Computed values

| compound | system | method | remark | standard deviation over atoms of the initial-state Ge 2p shift [eV] |
|---|---|---|---|---|
| SiO2 on Si0.75Ge0.25(001) strained to Si | mean line of the regular Ge atoms inside the Si0.75Ge0.25 in a stack | PBEsol on HSE06 geometries | one small model of the interface; the alloy is an ordered stand-in | 0.03 |